DFT results

formula, case, method, remark, "dopant or impurity segregation energy, bulk Mo substitutional site as zero (negative if trapped) [eV]"
selenium solute at the Σ9 (114)[1-10] coincidence-site-lattice symmetric tilt boundary in bcc molybdenum, "lowest-energy interstitial site, one solute atom per 0.84 nm²", DFT-r2SCAN, this method missed its lab check, -1.68